Calculated properties

[GGA-PBE] BiFe2AlO6 in R3, neutral Al vacancy, 40-atom cell: avg. 1NN radial relaxation around the defect (+ outward, − inward) = 0.353 Å, largest displacement magnitude among host-lattice atoms = 0.919 Å
[GGA-PBE] HgCd₂S₂Se in P3m1, trigonal, Se_Hg⁰ center, under +1.6% of biaxial strain in the (0001) plane (on the ordered crystal's own axes), 24-atom cell: avg. 1NN radial relaxation around the defect (+ outward, − inward) = 0.080 Å, largest displacement magnitude among host-lattice atoms = 0.146 Å